DFT results

With DFT-r2SCAN, we obtain for Na4Al3Si3O12Cl (P-43n) a hole–LO-phonon Fröhlich coupling αh of 10.7. With DFT-r2SCAN, we obtain for 14H-SiC (P3m1) a hole–LO-phonon Fröhlich coupling αh of 0.693 and a stabilisation energy of the hole polaron of 85 meV.